First-principles data

Compound, Symmetry, System, Theory, Remark, Result, lab value
orthorhombic AlB3P2As2, Cmm2, -, HSE, -, bulk modulus 129 GPa, -
MgCd2Se3, Cc, -, r²SCAN, -, lowest optical phonon at the zone centre (negative if imaginary) 37.35 cm⁻¹; mean electronic relative permittivity 5.539; long-wavelength refractive index (mean over directions) 2.354, -
trigonal LiInTe2 (lithium indium telluride), P-3m1, +1.5% uniaxial strain along [11-20], MS1, -, "energy relative to the unstrained cell 0.738 meV/atom; uniaxial stress, positive in tension 0.640 GPa", -
orthorhombic Cu3MoN4, Pmn21, -, HISS, -, volume 11.2 Å³/atom, -
orthorhombic V5Pd, Cmmm, at 4.5 GPa, r²SCAN, -, lowest optical phonon at the zone centre (negative if imaginary) 148.2 cm⁻¹, -
MgCu4Zn2Ga, P4/mmm, -, GGA-PBEsol, -, energy of formation -0.10 eV/atom, -
monoclinic Mg2Ge4S3Se3, Cm, -, TM, doubtful: it includes the strain energy of another functional's geometry, energy of formation -0.57 eV/atom, -
tetragonal FePdPt2, P4/mmm, -, EAM (force field), -, volume 13.9 Å³/atom, -
monoclinic Ca2PbBr6, C2/m, "+2.4% biaxial strain in the (001) plane, other dimensions held", RS-DDH+SOC, -, calculated smallest direct gap 4.714 eV, -
trigonal LaAgCdSb2, P3m1, at 2 GPa, WC, -, calculated band gap 0.23 eV, -
cubic Zr3MnO, Pm-3m, -3% uniaxial strain along [110], HSE, -, calculated band gap 0.00 eV, -
monoclinic In4AlSb3P2, Cm, -0.5% biaxial strain in the (001) plane, r²SCAN, -, "energy relative to the unstrained cell 0.393 meV/atom; mean in-plane stress, positive in tension -0.426 GPa", -
orthorhombic La2AuAg3, Pmm2, -, BLYP, -, energy of formation -0.56 eV/atom, -
hexagonal V4InGaC2, P-6m2, -, r²SCAN, -, energy of formation -0.54 eV/atom, -
tetragonal SrTiN2, P4/nmm, -, SCAN+rVV10, -, volume 14.4 Å³/atom, -
monoclinic ZnSeF, C2, +1.6% biaxial strain in the (001) plane, r²SCAN, -, lowest optical phonon at the zone centre (negative if imaginary) 64.23 cm⁻¹, -
orthorhombic SnGe8C3, Pmm2, -, r²SCAN, without LO-TO splitting, top optical phonon 683 cm-1, -
KTe, Pbam, -, r²SCAN, without LO-TO splitting, top optical phonon 158 cm-1, -
monoclinic La2PdSn3, Cm, -, GGA-PBEsol, -, energy of formation -0.82 eV/atom, -
monoclinic CuAgCdSiS2Te2, C2, -, r²SCAN, -, energy of formation -0.38 eV/atom, -
tetragonal TiCuAl2, P4/mmm, on the lattice of ScCuAl2, r²SCAN, without LO-TO splitting, top optical phonon 325 cm-1, -
Al5Ni, P4/mmm, -, OFR2, -, energy of formation -0.21 eV/atom, -
tetragonal ZnCN2 (zinc cyanamide), I-42d, -, MACE-MPA-0 (machine-learned potential), -, lowest optical phonon at the zone centre (negative if imaginary) 56.87 cm⁻¹, -
orthorhombic SnMoS4, Amm2, -, HSE12s+SOC, -, calculated band gap 0.00 eV, -
rhombohedral iron trifluoride, -, -, HISS, not the ground state, net moment 1.25 μB/atom, -
hexagonal HfNiSn (hafnium nickel tin), P63/mmc, -, GGA-PBEsol, -, energy of formation -0.46 eV/atom, -
tetragonal LaZn3Al, I4mm, -, PBEsol+D3(BJ)+SOC, -, density of states within about 0.2 eV of the Fermi level 0.449 states/eV per atom, -
tetragonal Sc2GaAlN4, P4/mmm, -, r2SCAN50, -, calculated band gap 4.53 eV, -
MgCdHg3S5, R3m, -, PET-OMat-S (machine-learned potential), -, elastic constant C44 14.99 GPa; Poisson's ratio (Hill average) 0.348; longitudinal speed of sound in a polycrystal 3.600 km/s; transverse speed of sound in a polycrystal 1.737 km/s; elastic Debye temperature 196.2 K, -
SnGeSeTe, R3m, "+3% biaxial strain in the (0001) plane, other dimensions held", HISS, -, calculated smallest direct gap 1.001 eV, -
monoclinic ZnMoO4 (zinc molybdate), P21/c, -0.5% biaxial strain in the (001) plane, DFT-LDA, -, calculated smallest direct gap 4.207 eV, "unstrained ZnMoO4 (wolframite, P2/c): band gap = 3.22 eV"
tetragonal ScAl5N6, P-4m2, -, GGA-PBEsol, -, shear modulus (Hill average) 84.74 GPa; Young's modulus (Hill average) 221.3 GPa; elastic constant C11 365.1 GPa; elastic constant C12 50.02 GPa; elastic constant C13 153.3 GPa, -